- AlH3(N(CH3)3) adsorbed on Al/Ir-terminated IrAl(110) precovered with 9.8 F per nm², 1.02 nm² cell: rev-vdW-DF2 (remark: the surface itself rearranges; a bond is so stretched that an adsorbate may be little more than its pieces; the layer rearranges into a lower form than its reference; it may split as it lands; the layer has a lower arrangement that the search missed; the search may have missed a lower arrangement of the layer; may include a further rebuilding of the surface) longest Al-H bond length within the adsorbate 1.91 Å
- Al₂O₃(0001) (α phase, clean surface), surface Al atom (bonded to 3 O and H; 0.4 Å above the adsorbate-free surface's top heavy atom) beside intact adsorbed SiH3Cl, adsorbed at a surface density of 0.73 × 10¹⁴ per cm²: r²SCAN on r²SCAN+rVV10 geometries (remark: partly dissociated, with a bond stretched by over 18%; at best metastable, as a reacted form is lower; a bond of the surface opens) Bader charge of Al (ground state) 2.45 e, Bader charge of Al (with the core hole, counting its charge) 2.83 e
- interstitially incorporated O₂ molecule in amorphous gallium-zinc oxide (Ga:Zn molar ratio of 5:1), at a void-edge site hosting molecular O₂ (S = 1) at q = 0, neither O coordinated to a metal, EF = EC, O₂ gas reference: HSE06 (relaxed in HSE06) (remark: a learned potential made the glass; not checked against measurements, and a related check on crystals missed; without dispersion; one site in one model) formation energy (charge 0) 1.33 eV, formation energy (charge -1) 0.50 eV, formation energy (charge -2) -0.61 eV
- reaction Ni(CH2CHCH2)(Cp)* → Ni(cyclo[CCHCHCHCH])(CH2CHCH2)* + H* on Ni/Si-terminated NiSi(010) (axes b < a < c): RPBE//rev-vdW-DF2 (remark: this method puts whole depositions too far uphill; an adsorbate's ring lies on the surface, and has nearly left its metal) reaction energy (each species adsorbed separately) -0.71 eV
- indium zinc oxide (amorphous, 1 In per 2 Zn), O atom (bonded to 2 In and 2 Zn; 3.29 Å from the defect) at interstitial H (charge -1; as H on metal; nearest metals Zn at 1.6 Å, In at 1.8 Å, Zn at 2.3 Å, Zn at 3.3 Å and In at 3.4 Å): r²SCAN (remark: not checked against measurements; a learned potential made the glass; usually not the lowest form at this charge; without the cell's charged background, about 0.2 eV higher per unit of positive charge; with the core hole its sign may differ) initial-state O 1s binding-energy shift (relative to its element's mean in the defect-free film) 0.11 eV, initial-state O 1s binding-energy shift (relative to the same atom without the defect) -0.27 eV
- zero-bias junction of FE Hf₀.₅Zr₀.₅O₂(001) (Pca2_1) with Ti-terminated TiN(111) on both sides, 8 cation planes thick, ordered alloy, rock-salt TiN strained to fit the film, abrupt single-domain model, polarization counted from cubic fluorite, with 1/2 O removed and 1/2 F added for each outermost cation at its top interface, polarized toward the top interface: TASK on r²SCAN+rVV10 geometries (remark: not checked against measurements) out-of-plane electric field in the film (negative if it opposes the polarization) -1.1 MV/cm
- InN (10-10) surface, otherwise clean, reaction In(CH3)2* → InCH3* + CH3* (decomposition of an adsorbed fragment; the group's CH3 moves to a surface In atom that is three or more bonds from its site, and its In atom bonds to a surface N atom that is two bonds from its site) at two bonded surface atoms (In-H and N-In(CH3)2), 1.61 nm² simulation cell: r²SCAN+rVV10 (remark: the initial surface has a lower form; the surface rearranged as it relaxed) zero-point correction to the reaction energy -0.01 eV
- gas-phase reaction GaBr3(py) → GaBr3 + pyridine, py: pyridine: a collision-limit estimate on r²SCAN-D4//PBE0-D3(BJ) (remark: not checked against measurements) log10 of an upper bound on the high-pressure rate constant in s⁻¹ (200 °C) 3.5, log10 of an upper bound on the high-pressure rate constant in s⁻¹ (300 °C) 6.1, log10 of an upper bound on the high-pressure rate constant in s⁻¹ (400 °C) 7.9
- CH₃* on Al-terminated Al₃Ta(110) precovered by C₂H₅* at 2.9 nm⁻², periodic surface cell of 1.4 square nanometres: r²SCAN+rVV10//rev-vdW-DF2 (remark: the same calculation in rev-vdW-DF2 missed its lab check on clean surfaces) adsorption energy (negative if bound) -1.75 eV, change in adsorption energy from the clean surface (positive if weaker) 0.19 eV
- formation of [YBr(H₂O)₇]²⁺ from [Y(H₂O)₈]³⁺ and Br⁻ in aqueous solution with release of H₂O: r²SCAN-D4/SMD//B3LYP-D4 with 12 explicit outer waters (remark: the same calculation in ωB97M-V/SMD missed its lab check; the method's mean absolute error on like measurements is 2.9 log units; a species may have a lower form) log10 of the binding constant at 25 °C -2.8
- amorphous phase of In-Ga-Zn-O with 1:2:1 cation stoichiometry, O atom (bonded to 2 Ga and 1 Zn at 1.84 to 2.02 Å), non-defective cell, melt-quench realization 6: r²SCAN with semicore states (remark: such values missed their lab check; a learned potential made the glass) quadrupole coupling C_Q of ¹⁷O 4.17 MHz
- TaB2 in P6/mmm, Ni migration by the vacancy mechanism, on Ta's site, paired with a vacancy of Ta: RPBE on r²SCAN geometries (remark: not checked against measurements; activation energies built on it missed their lab check) migration barrier (within the (001) plane) 4.67 eV, upper bound on the migration barrier (in all three dimensions) 7.34 eV, top of the highest hop in which the guest moves (above the lowest guest-vacancy pair) 4.67 eV